First-principles data

reaction Ru(OH)3(g) + e⁻ → Ru(OH)2⁺(g) + OH⁻(g) + e⁻
functional: ωB97M-V//ωB97X-D3(BJ)
remark: not checked against measurements; a ground state's spin is unsure
thermodynamic threshold energy at 0 K: 10.01 eV

α-quartz SiO2, substitutional F impurity at the O site, spin-polarized, total moment 1 μB at charge state 0 and 0 μB at charge state -1, not the lowest-energy structure but a metastable one at charge state 0
functional: r²SCAN + one-dimensional multiphonon theory with HSE06 coupling
remark: one charge is never the lowest (negative U); it has rearranged away from the named sites; one vibration describes it poorly; near or past the s-wave limit, so it only shows fast capture; such values missed their lab check badly, and real capture can be far faster
direct non-radiative multiphonon capture cross-section for electrons at 300 K, defect initially in charge state 0: 5.2e-13 cm²

amorphous HfO2 with 6.7 OH/nm², reaction WF6 → WF5* + F*, 1.19 nm² surface unit cell
functional: optB88-vdW//r²SCAN+rVV10
remark: r2SCAN+rVV10 missed its lab check on barriers; a higher saddle may lie on the way; includes a rearrangement of the surface; one patch of a glass that a learned potential made; other bonds change too
transition-state energy relative to the adsorbed state: 0.70 eV

BH2OC(CH3)(CHC(CH3)(O)) adsorbed on Ru(0001)
functional: optB88-vdW//rev-vdW-DF2
remark: the same calculation in rev-vdW-DF2 missed its lab check
adsorbate binding energy (negative = attractive): -2.51 eV
energy of formation from BH3(g), H2O(g), CH4(g) and H2(g): 0.97 eV

Hf0.5Zr0.5O2:C (Pca2₁, C on 3.12% of cation sites), fully relaxed, one Zr16Hf15CO64 SQS, lowest unconstrained polarization switching pathway found for 32 f.u.
functional: GGA-PBEsol
remark: not checked against measurements
barrier height for polarization switching: 65.2 meV per formula unit

polar orthorhombic (Pca21) HfO2 with Ba on 3.12% of the cation sites and compensating vacancies on 1.56% of the O sites, unstressed, a single quasi-random Hf31BaO63 supercell, uniform P reversal in which polar and spacer layers trade places
functional: LDA
remark: not checked against measurements
relative energy of the reversed state (initial state = 0, dopants not redistributed): 31.0 meV per formula unit
ferroelectric polarization Ps along c, half of the total reversal 2P_s: 52.0 μC/cm²

the gas-phase dissociative ionization e⁻ + ZnEt(NHMe) → ZnEt⁺ + NHMe + 2 e⁻
functional: ωB97M-V//ωB97X-D3(BJ)
remark: not checked against measurements
thermodynamic threshold energy at 0 K: 10.16 eV

diamond cubic Si, substitutional Tl, charge 0, spin 1/2, about C3v symmetry, nucleus: Si with 4 Si at 2.35 to 2.36 Å, 7.89 Å from the atom with the most spin, mean of 3 alike
functional: r²SCAN on HSE06 geometries
remark: probably depends on the cell's size
spin density integrated over the atom's Voronoi cell: 0.010 electrons

reduced-density amorphous InGaZnO4 (ρ = 5.24 g cm⁻³), In atom (bonded to 5 O at 2.04 to 2.38 Å), defect-free, melt-quenched sample 8
functional: r²SCAN
remark: such values missed their lab check, which had only other elements; a learned potential made the glass
nuclear quadrupole interaction constant C_Q(¹¹⁵In): -161 MHz
EFG tensor asymmetry: 0.41

elementary step SiBr3N(CH3)2* → SiBr2N(CH3)2* + Br* on Si-terminated MoSi2(10-11) (hexagonal phase)
functional: rev-vdW-DF2
remark: not checked against measurements; the surface itself rearranges
ΔE of reaction with adsorbates at infinite separation: -1.40 eV

layered hexagonal phase of AlN with a boron cation fraction of 16.7%, constrained to stay flat, fully relaxed Al40B8N48 supercell, one special quasi-random structure
functional: r²SCAN+rVV10
mean Bader charge on Al atoms: 2.52 e
mean Bader charge on B atoms: 2.26 e
mean Bader charge on N atoms: -2.47 e

reaction AlH2(iPr-amd)* → AlH(iPr-amd)* + H* on Al-terminated θ-CuAl2(001), iPr-amd: N,N'-diisopropylacetamidinate
functional: harmonic transition-state theory on optB88-vdW//rev-vdW-DF2
remark: the same calculation in rev-vdW-DF2 missed its lab check on barriers
log10 kf(200 °C) in s⁻¹: 9.4
log10 kf(300 °C) in s⁻¹: 10.5
log10 kf(400 °C) in s⁻¹: 11.3
300 °C reverse rate constant per site at unit coverages, log10(k/s⁻¹): 10.6
log10 of the reactive sticking coefficient at 300 °C: 0.0

third intermediate in the aqueous oxidation of the Ge-S bond of GeH2(OH)-SGeH3 (a cluster model of GeS2) by H2O2, 3 further explicit waters, etchant at 1 mol/L, multistep oxidation; at this point: adduct after the oxidant has split
functional: B3LYP-D4/C-PCM
Ge–S distance to the leaving group: 2.364 angstrom

pseudomorphic Au film on Hf(0001), 2 ML coverage
functional: r²SCAN+rVV10
remark: the slab's magnetism may be an artefact
electron work function: 5.05 eV
d_min(first layer–Hf_sub): 2.82 angstrom
magnitude of the Hirshfeld spin moment per top-layer atom: 0.00 Bohr magnetons
εd − EF (top layer): -3.30 eV

wurtzite AlN with Si on 6.25% of the cation sites and compensating vacancies on 2.08% of the cation sites, stress-free, one quasi-random Al44Si3N48 cell
functional: r²SCAN+rVV10
remark: this method missed its lab check
εxx^∞ (x ⊥ c): 4.20
ε∞ parallel to c: 4.39

single Ru-for-Cu substitution in the uppermost atomic plane of Cu(100)
functional: rev-vdW-DF2
height of Ru relative to the top atomic plane of the clean surface: 0.05 angstrom
off-site displacement of Ru: 0.05 angstrom
nearest Ru–Cu separation: 2.55 angstrom
atoms-in-molecules (AIM) charge of ruthenium: -0.19 e
maximum displacement of the host atoms: 0.05 angstrom